crystal; system; method; remark; result
amorphous InGaZnO_x (In/Ga/Zn molar ratio 5/1/3); 24 Zn atoms, quenched sample no. 5, free of defects; r²SCAN; "such values missed their lab check; a learned potential made the glass"; "overall mean magnitude of the ⁶⁷Zn NMR quadrupolar coupling C_Q 20.2 MHz; ⟨abs(C_Q)⟩ of ⁶⁷Zn over the 17 sites with 4 Zn–O bonds each 21.0 MHz; ⟨abs(C_Q)⟩ of ⁶⁷Zn over the 7 sites with 5 Zn–O bonds each 18.3 MHz"
amorphous InGaZnO_x (In/Ga/Zn molar ratio 1/4/1); 12 Zn atoms, quenched sample no. 6, free of defects; r²SCAN; "such values missed their lab check; a learned potential made the glass"; "overall mean magnitude of the ⁶⁷Zn NMR quadrupolar coupling C_Q 22.8 MHz; ⟨abs(C_Q)⟩ of ⁶⁷Zn over the 9 sites with 4 Zn–O bonds each 25.0 MHz; ⟨abs(C_Q)⟩ of ⁶⁷Zn over the 3 sites with 5 Zn–O bonds each 16.2 MHz"
amorphous In-Zn oxide (In:Zn = 1:2); 48 Zn atoms, defect-free, quenched sample 3; HSE06 on r2SCAN geometries; "such values missed their lab check; a learned potential made the glass"; "overall mean magnitude of the ⁶⁷Zn NMR quadrupolar coupling C_Q 20.6 MHz; ⟨abs(C_Q)⟩ of ⁶⁷Zn over the 39 sites with 4 Zn–O bonds each 21.1 MHz; ⟨abs(C_Q)⟩ of ⁶⁷Zn over the 8 sites with 5 Zn–O bonds each 19.3 MHz"
amorphous InGaZnO_x (In/Ga/Zn molar ratio 1/2/1); defect-free; LAK on r2SCAN geometries; "such values missed their lab check; a learned potential made the glass"; "mean size of the quadrupole coupling C_Q of ⁶⁷Zn, highest of 8 quenched samples 27.0 MHz; 1σ variation of the mean ⁶⁷Zn C_Q magnitude across 8 quenched samples 2.7 MHz; average magnitude of the ⁷¹Ga quadrupole coupling constant C_Q, mean of 8 quenched samples 16.4 MHz; gallium-71 mean absolute C_Q (min of 8 quenched samples) 14.4 MHz; gallium-71 mean absolute C_Q (max of 8 quenched samples) 17.7 MHz; 1σ sample-to-sample spread in the mean absolute ⁷¹Ga quadrupolar coupling constant C_Q across 8 quenched samples 1.2 MHz"
a-InGaZnO4 (cooling rate 3 K/ps); 24 Zn atoms, quenched sample no. 6, free of defects; HSE06 on r2SCAN geometries; "such values missed their lab check; a learned potential made the glass"; "overall mean magnitude of the ⁶⁷Zn NMR quadrupolar coupling C_Q 21.6 MHz; ⟨abs(C_Q)⟩ of ⁶⁷Zn over the 16 sites with 4 Zn–O bonds each 21.7 MHz; ⟨abs(C_Q)⟩ of ⁶⁷Zn over the 7 sites with 5 Zn–O bonds each 16.8 MHz"
amorphous Ga-Zn-O with Ga:Zn = 5:1; 12 Zn atoms, quenched sample no. 7, free of defects; HSE06 on r2SCAN geometries; "such values missed their lab check; a learned potential made the glass"; "overall mean magnitude of the ⁶⁷Zn NMR quadrupolar coupling C_Q 23.3 MHz; ⟨abs(C_Q)⟩ of ⁶⁷Zn over the 8 sites with 4 Zn–O bonds each 22.0 MHz; ⟨abs(C_Q)⟩ of ⁶⁷Zn over the 4 sites with 5 Zn–O bonds each 25.9 MHz"